Computed values

r²SCAN+rVV10 predicts that one NH3 molecule in densified amorphous SiO2 (at one cell's bottleneck, in a ring of 6 Si and 6 O atoms, centred 2.05 Å from the nearest atom of the undisturbed glass, closest contact H to O 1.70 Å) (remark: the glass is a bond-switching model; a lower path may be missing) has a length of the jump through the saddle point of 3.4 Å, a largest net atomic displacement in the glass network on barrier crossing of 0.6 Å, a hopping barrier for that one jump from its shallower minimum, using coarser settings of 1.00 eV and an energy barrier for that single jump from its lower-energy side at coarser settings of 1.20 eV.